Computed values

With HSE12s+SOC, we obtain for AgCa (Pm3̄m) an electronic density of states near the Fermi level (within about 0.2 eV) of 0.650 states/eV per atom, a Fermi-surface average of vF of 6.827 10⁵ m/s, an arithmetic mean of the Voigt and Reuss shear moduli of 15.14 GPa, an E_VRH of 39.37 GPa, an elastic constant C11 of 50.04 GPa and an elastic constant C12 of 24.17 GPa.
Calculations on FePdCo₄ (Cm) with HSE06 yield an electronic density of states near the Fermi level (within about 0.2 eV) of 0.341 states/eV per atom, an electron spin polarization in an energy window around EF of -40.38 % and a highest spin magnetic moment among all atomic sites of 3.297 μ_B.